Simulation summary

C on Si's site with added H near the interface of nitrided SiO2 on the polar faces of 4H-SiC, 3.2 Å into the 4H-SiC from interface 1, the Si face, (0001), of 4H-SiC against nitrided SiO2 by hybrid DFT (HSE06) (remark: one site in one model; the passivant doesn't stay bonded at the defect; not checked against measurements) => binding energy (positive if bound) relative to interstitial H 4.9 Å into the 4H-SiC (Fermi level at the VBM of 4H-SiC) 2.17 eV, binding energy (positive if bound) relative to interstitial H 4.9 Å into the 4H-SiC (Fermi level at mid-gap of 4H-SiC) 2.68 eV